Simulation summary

- Sr2Ca2MgCdP4 (Cm), +2% uniaxial strain along [100]: LMBJ calculated band gap 1.67 eV
- trigonal SrRuTeO6 (P-31c, #163): HSE06 largest spin moment on one atom 1.582 μB
- C2H4N2Te2 (P21/c): r2SCAN+D3(BJ) calculated smallest direct gap 1.260 eV
- cubic Cs2LiCoC6N6 (Fm-3m, #225): AK13 hole mass (harmonic mean over directions) 5.665 m_e
- C14N2H6SeS (P1): mTASK (remark: doubtful) hole mass (harmonic mean over directions) 0.430 m_e
- monoclinic WAlO4 (C2/m, #12), +3% biaxial strain parallel to (100): LDA (remark: doubtful) mean electron mass 2.04 m_e
- RhPt5 (Cmmm), on the lattice of RhRu5: PBEsol density of states within about 0.2 eV of the Fermi level 1.566 states/eV per atom, shear modulus (Hill average) 137.2 GPa, Young's modulus (Hill average) 375.3 GPa, Poisson's ratio (Hill average) 0.368, longitudinal speed of sound in a polycrystal 5.424 km/s, transverse speed of sound in a polycrystal 2.481 km/s
- tetragonal Sc3Au2Hg (P4/mmm, #123): BEEF-vdW energy of formation -0.58 eV/atom
- rhombohedral In4BP5 (R3m, #160): PET-OMAD-S (machine-learned potential) (remark: without LO-TO splitting) top optical phonon 695 cm-1
- trigonal Ba3CaHf2O8 (P-3m1, #164), in the unit cell of Ba3CaGe2O8: r2SCAN0 calculated smallest direct gap 6.561 eV
- CaTiF6 (Fm-3m), +1% biaxial strain in the (001) plane: HSE06 calculated smallest direct gap 7.001 eV, energy relative to the unstrained cell 1.219 meV/atom, mean in-plane stress, positive in tension 1.571 GPa
- YRh2B2C (I4/mmm), at 5 GPa: r2SCAN density of states within about 0.2 eV of the Fermi level 0.315 states/eV per atom
- Sc2Pt2Al (Immm): vdW-DF-cx volume 18.0 Å³/atom
- hexagonal WNi7 (P-6m2, #187), -1.5% [1-100] uniaxial strain: PBEsol density of states within about 0.2 eV of the Fermi level 0.981 states/eV per atom, energy relative to the unstrained cell 2.302 meV/atom, uniaxial stress, positive in tension -4.402 GPa
- cubic Mn3Pt (Pm-3m, #221): LDA (remark: not the ground state; doubtful) energy of formation -0.07 eV/atom
- Ti4InN2S (P-6m2), +1.2% biaxial strain in the (11-20) plane: PET-OMat-S (machine-learned potential) energy relative to the unstrained cell 3.422 meV/atom, mean in-plane stress, positive in tension 3.332 GPa